We ran PBE0-D3(BJ)//ωB97X-D3(BJ) on the gas-phase protolysis TiF4 + (CH3)3CNH2 → Ti((CH3)3CNH)F3 + HF (remark: the same calculation in ωB97M-V missed its lab check on transition metals' reaction enthalpies) and found that its enthalpy of reaction at 298 K is 70.8 kJ mol⁻¹.

When the reaction Hf* + 4 F* + 3 CH4(g) → Hf vacancy + HfF(CH3)3(g) + 3 HF(g) at a top Hf atom (originally bonded to 5 F and 1 O) on amorphous HfO2 with 6.7 F per nm² (1.19 nm² cell) is calculated with rev-vdW-DF2//r2SCAN+rVV10 (remark: r2SCAN+rVV10 missed its lab check on which materials etch; one patch of a glass that a learned potential made; the surface is metastable, as it has a lower form), the overall reaction energy per atom removed is 10.46 eV.

When SOCl2 on NH-terminated TiN(111), with 1 ML NH in the next-layer N sites (coverage 1.08 per nm², intact) is calculated with vdW-DF2 (remark: not checked against measurements; an idealized termination; at best metastable, as a reacted form is lower in r2SCAN+rVV10; a bond of the surface opens), the adsorption energy, negative when adsorption is favourable is -2.32 eV.

We ran RPBE//r2SCAN+rVV10 on the etch step (*O)SiF3 + COF2(g) → *OCOF + SiF4(g) (COF2 breaking the last Si-O back bond; once the site has reacted with 2 HF) on OH-functionalized amorphous SiO2 at 4.1 OH/nm² (at the Si that starts bonded to F at 1.56, F at 1.57, F at 1.57 and O at 1.60 Å, whose 1.60 Å bond breaks, 1.45 nm² cell) (remark: r2SCAN+rVV10 missed its lab check on barriers; one patch of a glass that a learned potential made; one site of one small amorphous model; the surface is metastable, as it has a lower form) and found that its ΔE‡ relative to the adsorbed reactants is 1.97 eV, its transition state energy ETS referenced to the free reactants is 2.02 eV, its backward activation energy Ea,b (adsorbed products as reference) is 2.22 eV and its largest forward energy span between any two states of the reaction profile, including desorption is 2.02 eV.

When the silyl-transfer reaction WCl5 + SiHCl3 → W(SiCl3)Cl4 + HCl in the gas phase is calculated with ωB97X-D3(BJ), the ΔSr(T = 298 K, P = 1 bar) is -19.6 J/(mol K) and the vibrational zero-point term in ΔrH is -5.4 kJ mol⁻¹.

We ran LAK + Boltzmann transport on Ru/Mo(211) (bcc) with one Ru adatom per cell (146 Å² surface cell) (remark: the same calculation in r2SCAN missed its lab check) and found that its fraction of drift momentum lost in surface scattering, 1 - p (0 if specular) is 0.566, its surface-scattering contribution to the resistivity–thickness product per surface, thick-film limit, averaged over current directions is 6.72 μΩ cm nm, its thickness-normalized surface resistivity contribution, Δρ·t per surface, thick film, [1-1-1] current direction is 6.17 μΩ cm nm, its thickness-normalized surface resistivity contribution, Δρ·t per surface, thick film, [01-1] current direction is 7.26 μΩ cm nm, its diffuse scattering cross section per defect is 29.5 Å² and its increase in ρt over the clean surface, normalized to 1 defect per nm² is 3.50 μΩ cm nm.

We ran HSE on W on Hf's site in HfZrO4 (P21) (an ordered alloy) and found that its nearest-neighbour distance dNN of W (neighbour: O), charge -4 is 2.00 angstrom and its W displacement from the ideal lattice site, charge state -4 is 0.76 angstrom.

We ran r2SCAN-D4//ωB97X-D3(BJ) on the exit-channel complex of the gas-phase MoO2I2 + AlH3 → MoH(O)2I + AlH2I ligand exchange (singlet) (remark: not checked against measurements) and found that its H_rel (298 K, separated reactants as zero) is -148.3 kJ mol⁻¹.